monoclinic CdBa₂O₃ (C2/c), on the lattice of Ba2ZnO3
functional: DFT-PBEsol
lowest optical phonon at the zone centre (negative if imaginary): 42.14 cm⁻¹
mean electronic relative permittivity: 4.776
long-wavelength refractive index (mean over directions): 2.185

tetragonal Al₂Ru₅Nb₂Ti (P4/mmm)
functional: MACE-MPA-0 (machine-learned potential)
lowest optical phonon at the zone centre (negative if imaginary): 63.63 cm⁻¹

trigonal Hf₃C₂F (P3̄m1), on the lattice of Hf3C2N
functional: SevenNet-0 (machine-learned potential)
lowest optical phonon at the zone centre (negative if imaginary): 82.23 cm⁻¹

hexagonal Ti₆SeO₅ (P6̄2m)
functional: N12
lowest optical phonon at the zone centre (negative if imaginary): 176.2 cm⁻¹

trigonal RhMgCsCl₆ (P312)
functional: DFT-r2SCAN
lowest optical phonon at the zone centre (negative if imaginary): 43.21 cm⁻¹
mean electronic relative permittivity: 2.900
long-wavelength refractive index (mean over directions): 1.703
birefringence (extraordinary less ordinary index): -0.146

TiNb2Mn3 (P4/mmm), -1% uniaxial strain along [100]
functional: SevenNet-l3i5 (machine-learned potential)
lowest optical phonon at the zone centre (negative if imaginary): 80.36 cm⁻¹

Lu2IrNi3 (R-3m), on the lattice of Sc2IrNi3
functional: DFT-r2SCAN
lowest optical phonon at the zone centre (negative if imaginary): 98.18 cm⁻¹

monoclinic SnSTe (C2/m)
functional: r2SCAN+rVV10
lowest optical phonon at the zone centre (negative if imaginary): 60.47 cm⁻¹

tetragonal CHN (I4mm), at 3 GPa
functional: HSE06+D3
lowest optical phonon at the zone centre (negative if imaginary): 266.8 cm⁻¹

Na4BaSb2 (R-3m)
functional: DFT-r2SCAN
lowest optical phonon at the zone centre (negative if imaginary): 58.42 cm⁻¹
mean electronic relative permittivity: 7.851
long-wavelength refractive index (mean over directions): 2.802

In5Ga2P7 (I-4m2), on the lattice of In5Ga2As7
functional: DFT-PBEsol
lowest optical phonon at the zone centre (negative if imaginary): 43.13 cm⁻¹

tetragonal SrGe₂Bi (P4/mmm)
functional: DFT-HSE06
lowest optical phonon at the zone centre (negative if imaginary): -82.35 cm⁻¹